DFT results

Within WC, trigonal B2NP (space group P3m1) is found to have a calculated band gap of 0.17 eV.

sinoite (disilicon dinitride oxide) (biaxial ε_∥ = +1.2%, (010) plane) was studied in DFT (PBEsol), where its longest distance from Si to its first shell of neighbours equals 1.739 Å and its strain normal to the (010) plane equals -0.590 %.

Within DFT (PBEsol), rhombohedral ordered Ga0.5Al1.5O3 (space group R3) (biaxial ε_∥ = -1.5%, (11-20) plane) is found to have a strain normal to the (11-20) plane of 0.970 %.

Within DFT (PBE), hcp technetium (space group P63/mmc) ([1-100] axis strained uniaxially by -1.2%) is found to have a density of states within about 0.2 eV of the Fermi level of 1.023 states/eV per atom, a mean Fermi velocity of 4.936 10⁵ m/s, an energy relative to the unstrained cell of 2.012 meV/atom and a uniaxial stress, positive in tension of -3.941 GPa.